Calculated properties

According to HSE06 hybrid DFT, Ir_{Ga} in wurtzite gallium nitride (P6_3mc) (charge -1, spin 3/2, about C3v symmetry, nucleus: Ir with 4 N at 2.11 to 2.14 Å, part of the defect and with the most spin) (remark: transition-metal guests' couplings missed their lab check; much of the isotropic part may be the PAW potential's error; the PAW potential made test molecules' isotropic parts too large; the orbital term is left out, and may be large; the isotropic part lacks core polarization; in a test radical the isotropic part was over 25% off the all-electron value) has a principal ¹⁹³Ir hyperfine coupling constant (smallest in magnitude) of -61.9 MHz, an iridium-193 hyperfine tensor eigenvalue with the second-largest absolute value of -65.6 MHz and a principal ¹⁹³Ir hyperfine coupling constant (largest in magnitude) of -65.6 MHz. According to HSE06 hybrid DFT, interstitial Ir in α-Al2O3 (R-3c) (charge -2, spin 1/2, about C1 symmetry, nucleus: Ir with 4 Al at 2.21 to 2.53 Å and 4 O at 2.28 to 2.51 Å, part of the defect and with the most spin) (remark: transition-metal guests' couplings missed their lab check; a lower, rearranged state exists; much of the isotropic part may be the PAW potential's error; the PAW potential made test molecules' isotropic parts too large; the orbital term is left out, and may be large; the isotropic part lacks core polarization; in a test radical the isotropic part was over 25% off the all-electron value) has a principal ¹⁹³Ir hyperfine coupling constant (smallest in magnitude) of 515 MHz, an iridium-193 hyperfine tensor eigenvalue with the second-largest absolute value of 531 MHz and a principal ¹⁹³Ir hyperfine coupling constant (largest in magnitude) of 552 MHz.